[r²SCAN+rVV10] Y3Te4 (space group Pm-3m, cubic): D_calc = 5.68 g/cm³, energy above the convex hull of competing phases = 105 meV/atom, E_coh per atom = 4.87 eV/atom, total DOS at the Fermi energy = 0.23 per eV per atom
[r²SCAN+rVV10] NbSbO4Cl2 (space group Pm): D_calc = 4.03 g/cm³, E_coh per atom = 4.83 eV/atom
[r2SCAN meta-GGA] HgPbP2 (space group I-42d, tetragonal): D_calc = 7.22 g/cm³, energy above the convex hull of competing phases = 203 meV/atom, E_coh per atom = 2.35 eV/atom, total DOS at the Fermi energy = 0.02 per eV per atom
[r²SCAN+D4] CNBr (space group Pmmn): D_calc = 2.66 g/cm³, energy above the convex hull of competing phases = 525 meV/atom; vs measured: density 2.005 g/cm³
[r2SCAN meta-GGA] Li2Pd5Pb (space group P4/mmm): D_calc = 10.47 g/cm³, energy above the convex hull of competing phases = 61 meV/atom, E_coh per atom = 3.63 eV/atom, total DOS at the Fermi energy = 0.30 per eV per atom
[r2SCAN meta-GGA] CaPb2O3 (space group Pmmm, orthorhombic): D_calc = 6.67 g/cm³, E_coh per atom = 4.31 eV/atom, total DOS at the Fermi energy = 0.098 per eV per atom
[r2SCAN meta-GGA] ScTa3N6 (space group R-3, rhombohedral): D_calc = 9.51 g/cm³, energy above the convex hull of competing phases = 55 meV/atom, E_coh per atom = 7.06 eV/atom
[r2SCAN meta-GGA] Th2BeAl2Si (space group Imm2, orthorhombic): D_calc = 7.25 g/cm³, energy above the convex hull of competing phases = 40 meV/atom, E_coh per atom = 5.14 eV/atom, total DOS at the Fermi energy = 0.20 per eV per atom
[r2SCAN meta-GGA] BaCu2SnSe4 (space group I222): D_calc = 5.27 g/cm³, energy above the convex hull of competing phases = 38 meV/atom, E_coh per atom = 3.74 eV/atom; vs measured: BaCu2SnSe4 (orthorhombic, Ama2): density 5.555 g/cm³ (X-ray density)
[r2SCAN meta-GGA] YScO3 (space group R3c): D_calc = 4.71 g/cm³, energy above the convex hull of competing phases = 36 meV/atom, E_coh per atom = 7.17 eV/atom; vs measured: YScO3 (perovskite, Pnma): density 4.931 g/cm³ (from unit-cell volume)
[r²SCAN+rVV10] Bi2O2S (space group I4/mmm, tetragonal): D_calc = 9.16 g/cm³, E_coh per atom = 3.89 eV/atom
[vdW-DF3-opt2] wurtzite CdS (space group P63mc, hexagonal): D_calc = 4.75 g/cm³, energy above the convex hull of competing phases = -339 meV/atom; vs measured: density 4.8 g/cm³ (greenockite, specific gravity of mineral)